First-principles data

[r²SCAN] AcVO4 (I41/a): lattice thermal conductivity κa at 600 K from r2SCAN BTE calculations = 2.34 W/(m K), phonon thermal conductivity along b at 600 K from r²SCAN Boltzmann transport calculations = 2.34 W/(m K), κL along c at 600 K (r2SCAN-BTE) = 1.84 W/(m K), r2SCAN BTE mean free path Λ50 at 50% thermal conductivity accumulation at 600 K = 10.5 nm, r2SCAN-BTE orientationally averaged lattice thermal conductivity at 600 K in the isotopically pure limit = 2.18 W/(m K), four-phonon contribution to the total scattering rate of heat-carrying phonons at 600 K (BTE, r2SCAN) = 12.0 %